At the r²SCAN+rVV10 level, tetragonal P42/nmc Hf0.5Zr0.5O2 co-doped with Gd on 3.12% of cation sites and F on 1.56% of anion sites (zero stress, one Zr16Hf15GdO63F special quasirandom structure (SQS)) (remark: not checked against measurements) shows a mean optical permittivity of 4.89.

At the ωB97X-D3(BJ) level, the gas-phase oxidative addition Ir(C2H4)(acac) + SiH4 → IrH(C2H4)(SiH3)(acac) (acac: acetylacetonate) shows a reaction entropy at 298 K and 1 bar of -151.4 J/(mol K) and a zero-point contribution to the reaction enthalpy of 12.9 kJ/mol.

At the r²SCAN ΔSCF level, Ru_i in monoclinic hafnia [P2_1/c] (charge 0, atom: Hf with 7 O at 2.13 to 2.26 Å and 1 Ru at 2.46 Å, 2.5 Å from the defect) (remark: such values missed their lab check, which had only other elements; the frozen core may make Hf's shifts 10 to 20% too large; less sure, as charge may have moved towards the hole) shows a core-level Hf 4f binding-energy shift (relative to the perfect crystal) of -0.70 eV and a final-state (screening) part of the Hf 4f shift (relative to the perfect crystal) of -0.42 eV.

According to CCSD(T)//ωB97X-D3(BJ), the gas-phase dissociative electron attachment e⁻ + InH(NMe2) → InH⁻ + NMe2 (remark: not checked against measurements) has a thermochemical threshold energy at 0 K of 0.81 eV.